amorphous Al2O3 with 7.2 F per nm², surface Al atom (bonded to F and 4 O, and to N of the adsorbate; 1.7 Å below the adsorbate-free surface's top heavy atom) beside intact adsorbed SiMe2(NMe2)2, coverage 0.90 per nm² by r2SCAN ΔSCF on r2SCAN+rVV10 geometries (remark: its lab check passed, but had no case like this; one small patch, and a learned potential made the glass; the surface is metastable, as it has a lower form) => Al 2p3/2 relative binding energy (substrate line set to zero) 0.59 eV, initial-state contribution to the Al 2p3/2 core-level shift relative to the substrate peak 0.67 eV, final-state contribution to the Al 2p3/2 core-level shift relative to the substrate peak -0.08 eV
reaction Ru(chd)(CO)3(g) + 3 H2O(g) → Ru(s) + C6H6(g) + 3 CO2(g) + 4 H2(g), chd: 1,3-cyclohexadiene by RPBE//rev-vdW-DF2 (remark: this method missed its lab check, putting depositions too far uphill) => ΔEel for the reaction 0.06 eV, reaction free energy ΔG(T = 200 °C, pi = 1 bar for each gas) -2.75 eV, reaction free energy ΔG(T = 300 °C, pi = 1 bar for each gas) -3.18 eV, reaction free energy ΔG(T = 400 °C, pi = 1 bar for each gas) -3.62 eV
rutile TiO2 (space group P42/mnm), Ga on Ti's site next to a vacancy of O, charge +1, atom: Ti with 5 O at 1.78 to 1.93 Å, 2.3 Å from the defect by PBEsol ΔSCF on r2SCAN geometries (remark: such values missed their lab check, which had only other elements) => binding-energy shift of the Ti 2p photoemission peak from its position in the defect-free material -0.28 eV
monoclinic hafnium dioxide (space group P21/c, No. 14), F interstitial complexed with a substitutional S impurity at the O site (F_i–S_O), energetically preferred configuration in each charge state by DD-r2SCAN (remark: not checked against measurements) => minimum principal component of the elastic dipole tensor, charge state +1, Fermi level at the valence band maximum (positive for expansion) 9.8 eV, elastic dipole tensor, middle principal component, q = +1, EF at VBM, positive if the defect expands the lattice 20.8 eV, highest principal component of the elastic dipole tensor, P_max (charge state +1, Fermi level at the valence band maximum, positive for expansion of the host) 26.1 eV
gaseous Si(CF3)4, name: tetrakis(trifluoromethyl)silane by G0W0@ωB97X-D3(BJ)//ωB97X-D3(BJ) => vertical ionization energy from occupied level 1 (counted from the HOMO, degenerate levels as one) 13.4 eV, vertical ionization energy from occupied level 2 (counted from the HOMO, degenerate levels as one) 16.0 eV, vertical ionization energy from occupied level 3 (counted from the HOMO, degenerate levels as one) 16.3 eV, vertical ionization energy from occupied level 4 (counted from the HOMO, degenerate levels as one) 16.5 eV, vertical ionization energy from occupied level 5 (counted from the HOMO, degenerate levels as one) 16.8 eV, vertical ionization energy from occupied level 6 (counted from the HOMO, degenerate levels as one) 17.6 eV
pristine TiN(100), ordered monolayer of the phosphonic acid C6H2F5O3P (R-PO(OH)2 → RPO3H* + ½ H2, R = pentafluorophenyl), 2.8 molecules/nm², 1 per cell by rev-vdW-DF2 (remark: this kind of calculation missed its lab check; such changes were mostly too negative) => ΔΦ 0.96 eV
aqueous-phase hydrolysis of the Ge-O linkage by H3O⁺ in the Ge(OH)-OGeOH cluster representing GeO, explicit solvation by 3 further H2O, 1 mol dm⁻³ etchant, by an associative mechanism by PBE0-D3(BJ)/SMD//B3LYP-D4 (remark: this method missed its lab check) => Gibbs free energy of activation ΔG‡ at 25 °C for the greatest climb from the reactants or any previously reached minimum 37.0 kJ/mol, per-bond log10 TST rate (rate in s⁻¹) for 1 M etchant at T = 25 °C 6.3
abstraction reaction Sn(CH3)4 + CF3 → Sn(CH2)(CH3)3 + CHF3 in the gas phase by PW6B95-D3(BJ)//ωB97X-D3(BJ) (remark: the same calculation in ωB97M-V missed its lab check on activation energies) => enthalpy barrier at 298 K with respect to the free reactants on the doublet potential energy surface 31.1 kJ/mol
bare Nb(110) following fluorine adsorption, 13.0 × 10¹⁴ cm⁻² F added, removal of one surface atom as NbF5(g), cell area 0.92 nm² by r2SCAN+rVV10 (remark: not checked against measurements; an upper bound) => lowest-energy removal cost among the sites examined, any ligands taken off the surface 8.70 eV
HfZrO4 (hafnium zirconate) (space group Pc, No. 7), O vacancy complexed with a substitutional Si impurity at the Hf site (V_O–Si_Hf), polar orthorhombic phase, Hf and Zr in alternate (001) planes, charge +2, at a 3-fold site of O, C1 symmetry, local vibrational mode: the highest of 2, mainly a stretch of O-Si by DFT-r2SCAN (remark: its lab check passed, but had no case like this) => ν_harm 837 cm-1, wavenumber ν̃ in the harmonic approximation (Si-30 replacing Si-28 on the defect's Si site) 829 cm-1, harmonic wavenumber after ¹⁶O → ¹⁸O isotopic substitution of one oxygen atom 1.67 Å from the defect's silicon 817 cm-1
HfF4 (100) surface, ligand transfer F* + BCl3 → Cl* + BFCl2, which hands Cl to a top Hf atom (originally bonded to 6 F; already with 1 Cl in place of as many F), cell area 1.52 nm² by r2SCAN+rVV10 (remark: not checked against measurements) => binding energy of the reactant on the surface before reaction (negative if bound) -0.62 eV, net reaction energy including product desorption, relative to the separated reactants -0.07 eV, energy of the adsorbed product state with respect to the separated reactants -0.47 eV, energy of the desorbed gaseous product relative to its adsorbed state 0.40 eV
gas-phase dissociation BMe3(thf) → BMe2(thf) + CH3, thf: tetrahydrofuran by ωB97M-V//ωB97X-D3(BJ) (remark: not checked against measurements) => bond cleavage energy at 0 K 4.33 eV